First-principles data

Formula, Symmetry, System, Method, Remark, Result
bixbyite In2O3, Ia-3, "vacancy of In, charge +2, spin 3/2, on the In site with 6 O at a mean 2.19 Å, about C2 symmetry, nucleus: In with 6 O at 2.13 to 2.23 Å, 2.18 Å from the atom with the most spin, mean of 2 alike", PBEsol on HSE06 geometries, "a lower, rearranged state exists; the state is in doubt; the ground state is unsure; not a gapped ground state in this method", ¹¹⁵In nuclear quadrupole coupling constant 150 MHz; ∫(ρ↑ − ρ↓) dV over the atom's Voronoi cell -0.006 electrons
GaInO4Zn, P2/m, "pair made of a substitutional Si impurity at the Ga site and an In-site vacancy (Si(Ga)–V(In)), Ga and Zn ordered in rows, charge -1, spin 1/2, on the In site with 6 O at a mean 2.19 Å, about C1 symmetry, nucleus: In with 6 O at 2.13 to 2.23 Å, 5.1 Å from the atom with the most spin", r²SCAN on HSE06 geometries, "the sign means little, as η is near 1", ¹¹⁵In nuclear quadrupole coupling constant -150 MHz